DFT results

Task: estimate the TASK result for P on Si's site with added H near the interface of nitrided SiO2 on the polar faces of 4H-SiC (5.8 Å from interface 1 into the 4H-SiC, Si-face (0001) 4H-SiC in contact with nitrided SiO₂) (remark: one site in one model; a metastable level in HSE06; the same calculation in HSE06 missed its lab check).
Answer: +1/0 CTL referenced to the 4H-SiC VBM 0.82 eV